The reaction H2O(g) + H* → OH* + H2(g) (exchange with a surface group; the molecule's H atom bonds to the surface group's H atom, and the rest of the molecule stays on the surface) at a surface Ga atom on H-terminated GaN(0001) (H coverage of 3/4 monolayer, surface supercell of 1.05 nm²) was studied in RPBE//r2SCAN+rVV10 (remark: not checked against measurements; a higher saddle may lie on the way; the saddle covers only part of the step), where its activation barrier (from the adsorbed state) equals 0.79 eV, its transition-state energy (relative to the separated reactants) equals 0.09 eV and its reverse barrier (from the adsorbed products) equals 0.15 eV.

The reaction Si-H* + aniline → Si-NHPh* + H2 on Si(100)-(2×1), with one NH2 and one H on each dimer, and every NH2 on the same side of the row (1.18 nm² cell) was studied in optB88-vdW//r2SCAN+rVV10 (remark: r2SCAN+rVV10 missed its lab check on barriers), where its activation barrier (from the adsorbed state) equals 1.98 eV and its transition-state energy (relative to the separated reactants) equals 1.21 eV.

The etch step F2(g) → F (on a further Si) + F (on its neighbour Ge and a further Si), with the surface's Ge-Si parted (the first reaction of F2 near the Ge-Ge back bond of (*Ge)GeF3; once the site has reacted with 2 F2) on Si0.5Ge0.5(100) 2×1 with a single F bonded to each dimer atom (1.22 nm^2 surface supercell) was studied in r2SCAN+rVV10 (remark: this method missed its lab check on barriers; another bond may react more easily; one random arrangement of the alloy; the saddle may be that of another motion), where its activation barrier (from the adsorbed state) equals 0.05 eV, its transition-state energy (relative to the separated reactants) equals -0.16 eV, its reverse barrier equals 5.72 eV and its overall barrier (largest rise from any state to a later one) equals 0.05 eV.

Within HSE06-D3(BJ)//r2SCAN+rVV10, the etch step (*O)SiF3 + CH3F(g) → *OCH3 + SiF4(g) (CH3F breaking the last Si-O back bond; once the site has reacted with 1 HF) on amorphous SiO2 with a surface F coverage of 4.1 nm⁻² (Si site with initial Si-F bond lengths of 1.56, 1.57 and 1.57 Å and Si-O of 1.61 Å, cleavage of the 1.61 Å bond, 1.45 nm² surface cell) (remark: r2SCAN+rVV10 missed its lab check on barriers; one patch of a glass that a learned potential made; one site of one small amorphous model; the surface is metastable, as it has a lower form) is found to have an activation barrier (from the adsorbed state) of 2.47 eV, a transition-state energy (relative to the separated reactants) of 2.35 eV, a reverse barrier (from the adsorbed products) of 2.73 eV and an overall barrier (largest rise from any state to a later one, desorption included) of 2.47 eV.

The reaction GeH4 → GeH3* + H* (with the H going to the surface's N, opening one of the surface's Si-N bonds) on a-Si3N4 with 4.3 NH2/nm² and 4.3 NH/nm² (simulation cell cross-section 1.16 nm²) was studied in optB88-vdW//r2SCAN+rVV10 (remark: r2SCAN+rVV10 missed its lab check on barriers; its edge-sharing tetrahedra may be unusually reactive; one patch of a glass that a learned potential made; the slab has a lower form), where its activation barrier (from the adsorbed state) equals 1.01 eV and its transition-state energy (relative to the separated reactants) equals 0.61 eV.

Within optB88-vdW//r2SCAN+rVV10, the reaction Mo(CO)6 → Mo(CO)5* + CO on TiN(111), with a full layer of O in the places of the next N, and H on one O in three (0.93 nm² cell) (remark: r2SCAN+rVV10 missed its lab check on barriers; the saddle may be that of another motion) is found to have an activation barrier (from the adsorbed state) of 1.26 eV and a transition-state energy (relative to the separated reactants) of 0.66 eV.

Within HSE06-D3(BJ)//r2SCAN+rVV10, the reaction GeH4(g) → GeH3* + H* (dissociative adsorption; GeH3 goes to the C atom and H to the Si atom) at an atom of a step's edge and the lower terrace's nearest (bare C and bare Si) on otherwise H-covered 4H-SiC(0001) with bilayer steps (2.62 nm² cell) (remark: r2SCAN+rVV10 missed its lab check on barriers; a barrierless path may exist; a lower path may exist) is found to have an activation barrier (from the adsorbed state) of 0.07 eV, a transition-state energy (relative to the separated reactants) of -0.27 eV, a reverse barrier of 3.22 eV and an overall barrier (largest rise from any state to a later one) of 0.07 eV.

Within RPBE//r2SCAN+rVV10, the ligand transfer F* + HBr → Br* + HF, which hands Br to a top Zr atom (originally bonded to 5 F and 3 O) on fluorinated m-ZrO2(-111) with 18.0 F/nm² (1.33 nm^2 surface supercell) (remark: r2SCAN+rVV10 missed its lab check on barriers; no saddle was found; the ligand ends on another atom; the starting site has a lower form; the surface is metastable, as it has a lower form) is found to have an activation barrier (from the adsorbed state) of 0.48 eV.

Within r2SCAN+rVV10, the reaction C6H9* + H2O → hexyne + OH* at a full inhibitor layer of 3-hexyne (bound by hexyne → C6H9* + ½ H2; 3.4 per nm²) on clean (110) facet of W (simulation cell cross-section 1.48 nm²) (remark: this method missed its lab check on layers' densities and losses) is found to have an activation barrier (from the adsorbed state) of 0.20 eV, a transition-state energy (relative to the separated reactants) of -0.24 eV, a reaction energy (from the separated reactants to the adsorbed products) of -1.15 eV, a reaction energy (from the separated reactants to the separated products) of 2.38 eV and a desorption energy of the gaseous product of 3.53 eV.

The reaction O-H* + Ru(C6H6)(chd) → O-Ru(chd)(C6H6·H)* (Ru(C6H6)(chd) = (benzene)(1,3-cyclohexadiene)ruthenium) on amorphous Al2O3 surface bearing 7.2 OH groups per nm² (simulation cell cross-section 1.11 nm²) was studied in r2SCAN+rVV10 (remark: this method missed its lab check on barriers; a lower path may exist; includes a surface proton's move; one patch of a glass that a learned potential made; the slab has a lower form), where its activation barrier (from the adsorbed state) equals 1.98 eV.

The reaction Ru(chd)(CO)3 → Ru(chd)(CO)2* + CO* (Ru(chd)(CO)3 = tricarbonyl(1,3-cyclohexadiene)ruthenium) on clean (110) facet of Mo (simulation cell cross-section 1.12 nm²) was studied in RPBE//r2SCAN+rVV10 (remark: r2SCAN+rVV10 missed its lab check on barriers), where its activation barrier (from the adsorbed state) equals 0.31 eV and its transition-state energy (relative to the separated reactants) equals -2.14 eV.

Within optB88-vdW//r2SCAN+rVV10, the reaction O-H* + Ru(EtCp)(NC4H4) → O-Ru(EtCp)* + pyrrole (Ru(EtCp)(NC4H4) = (ethylcyclopentadienyl)(pyrrolyl)ruthenium) on Cu2O(100) with 5.6 bridging OH/nm² (model of native copper oxide) (simulation cell cross-section 1.43 nm²) (remark: r2SCAN+rVV10 missed its lab check on barriers; a higher saddle may lie on the way) is found to have an activation barrier (from the adsorbed state) of 1.37 eV and a transition-state energy (relative to the separated reactants) of 0.16 eV.

Within RPBE//r2SCAN+rVV10, the reaction GaH(g) + H* → GaH2* (insertion in a surface bond) at a surface Al atom on H-terminated AlN(0001) (H coverage of 3/4 monolayer, surface supercell of 1.00 nm²) (remark: not checked against measurements) is found to have an activation barrier (from the adsorbed state) of 1.23 eV, a transition-state energy (relative to the separated reactants) of -0.88 eV and a reverse barrier of 1.22 eV.

The etch step *NbOCl2 + *Cl → NbOCl3(g) (the Nb is an adatom, and takes Cl from the terrace) on Nb(110) with 0.8 Cl per nm² on its terrace (1.23 nm² cell) was studied in RPBE//r2SCAN+rVV10 (remark: not checked against measurements; a higher saddle may lie on the way), where its activation barrier equals 0.59 eV, its reverse barrier (from the adsorbed products) equals 0.18 eV and its overall barrier (largest rise from any state to a later one, desorption included) equals 3.06 eV.

Within RPBE//r2SCAN+rVV10, the ligand transfer O* + NbF5 → O-NbF4* + F*, which hands F to a top Zn atom (originally bonded to 3 O) on clean w-ZnO(10-10) (1.34 nm^2 surface supercell) (remark: not checked against measurements; a higher saddle may lie on the way) is found to have an activation barrier (from the adsorbed state) of 0.43 eV, a transition-state energy (relative to the separated reactants) of -0.65 eV and a reverse barrier of 0.30 eV.

Within rev-vdW-DF2//r2SCAN+rVV10, the reaction MoCl5 → MoCl4* + Cl* (dissociative adsorption) on bare HfO2(-111) in the monoclinic phase (periodic surface cell, 1.31 nm²) (remark: r2SCAN+rVV10 missed its lab check on barriers) is found to have an activation barrier (from the adsorbed state) of 0.32 eV, a transition-state energy (relative to the separated reactants) of -2.70 eV and a reverse barrier of 0.46 eV.

Within RPBE//r2SCAN+rVV10, the etch step *RhF + *F → RhF2(g) (the Rh is an adatom, and takes F from the terrace) on Rh(111) with a terrace F coverage of 9.1 nm⁻² (0.99 nm^2 surface supercell) (remark: not checked against measurements; another form of the site takes a further ligand with no barrier; its electronic state is in doubt; r2SCAN+rVV10's magnetism here may be an artefact) is found to have an activation barrier of -0.03 eV and a reverse barrier (from the adsorbed products) of 0.75 eV.

The reaction O-H* + Mo(PhEt)2 → O-Mo(PhEt)(PhEt·H)* (Mo(PhEt)2 = bis(ethylbenzene)molybdenum) on amorphous TiO2 surface bearing 4.1 OH groups per nm² (simulation cell cross-section 1.46 nm²) was studied in optB88-vdW//r2SCAN+rVV10 (remark: r2SCAN+rVV10 missed its lab check on barriers; a lower path may exist; a spin crossing wasn't calculated; a structure isn't fully relaxed; an electron probably moves on adsorption; its electronic state is in doubt; one patch of a glass that a learned potential made; the adsorbed molecule is an ion; the path was followed in a higher electronic state), where its activation barrier (from the adsorbed state) equals 1.43 eV.

The reaction CH3* + H* → CH4(g) (recombinative desorption) at a threefold atom at the trench's edge and the dimer atom that it bears (Ga-CH3 and As-H) on otherwise clean GaAs(001)-β2(2×4) (2.55 nm² cell) was studied in rev-vdW-DF2//r2SCAN+rVV10 (remark: r2SCAN+rVV10 missed its lab check on barriers; a higher saddle may lie on the way; the surface rearranged as it relaxed), where its activation barrier equals 1.63 eV and its reverse barrier (from the adsorbed products) equals 1.96 eV.

Within RPBE//r2SCAN+rVV10, the ligand transfer F* + SiCl2(CH3)2 → Cl* + SiFCl(CH3)2, which hands Cl to a top In atom (originally bonded to 3 O and 3 F) on surface-fluorinated bixbyite In2O3(111) (F coverage: 3.4 atoms/nm²) (1.78 nm^2 surface supercell) (remark: r2SCAN+rVV10 missed its lab check on barriers) is found to have an activation barrier (from the adsorbed state) of 1.32 eV, a transition-state energy (relative to the separated reactants) of 1.69 eV, a reverse barrier (from the adsorbed products) of 2.00 eV and an overall barrier (largest rise from any state to a later one, desorption included) of 1.69 eV.

The reaction Ge2H6(g) → GeH3* + GeH3* (dissociative adsorption) at the two atoms of one dimer (bare Si and bare Si) on H-precovered Si(001)-(2×1), reaction site excepted, with one As atom in the subsurface directly under the site (periodic surface cell, 2.36 nm²) was studied in r2SCAN+rVV10 (remark: this method missed its lab check on barriers), where its activation barrier (from the adsorbed state) equals 0.73 eV, its transition-state energy (relative to the separated reactants) equals 0.31 eV, its reverse barrier equals 2.08 eV and its overall barrier (largest rise from any state to a later one) equals 0.73 eV.

The reaction O-H* + MoO2Br2 → O-MoOBr2(OH)* on a-WO3 surface (4.1 OH nm⁻²) representing the native oxide of tungsten (simulation cell cross-section 1.46 nm²) was studied in HSE06-D3(BJ)//r2SCAN+rVV10 (remark: r2SCAN+rVV10 missed its lab check on barriers; a lower path may exist; one patch of a glass that a learned potential made), where its activation barrier (from the adsorbed state) equals 0.46 eV and its transition-state energy (relative to the separated reactants) equals -0.27 eV.

Within HSE06-D3(BJ)//r2SCAN+rVV10 with a ωB97M-V cluster correction, the etch step (*Ge)2(*GeH)GeF + HF(g) + NH3(g) → (*Ge)(*GeH)GeF2 + *GeH + NH3(g) (HF breaking the Ge-Ge back bond, with NH3 as the proton's relay) on H-terminated Ge(100)-(2×1) (one H per dimer atom) (supercell cross-section 1.28 nm²) (remark: r2SCAN+rVV10 missed its lab check on barriers; a higher saddle may lie on the way; the saddle covers only a later part of the step) is found to have an activation barrier (from the adsorbed state) of 1.63 eV and a transition-state energy (relative to the separated reactants) of 0.55 eV.